Computed values

At the GW (G₀W₀@HSE06) level, orthorhombic Ca2PF in Pmmn, no. 59 (+3% (001) biaxial strain, out-of-plane dimension fixed) shows a calculated band gap of 2.59 eV.

At the optB88-vdW level, trigonal SrRuIrS6 in P312, no. 149 (remark: doubtful: it relaxed to a cell whose proportions differ from the given one's by over 8%) shows a volume of 21.2 Å³/atom.

At the rSCAN level, rhombohedral LaAuZn2 in R3m, no. 160 shows a density of states within about 0.2 eV of the Fermi level of 0.868 states/eV per atom and a mean Fermi velocity of 3.821 10⁵ m/s.

At the PBEsol level, cubic CsKRbIrH6 in F-43m, no. 216 (remark: doubtful) shows a hole mass (harmonic mean over directions) of 9.230 m_e.

According to r2SCAN+rVV10, NiCN2 in R-3m has a calculated band gap of 1.45 eV.

According to PET-OMat-S (machine-learned potential), ZnSnBi2 in I-42d has a bulk modulus of 35 GPa.

According to PBE0, rhombohedral ordered Ga0.2In0.8As0.6P0.4 in R3m, no. 160 (P = 1 GPa) has a calculated smallest direct gap of 1.209 eV.

At the HSE06 level, trigonal KGaPH in P3m1, no. 156 shows a formation energy of -0.45 eV/atom.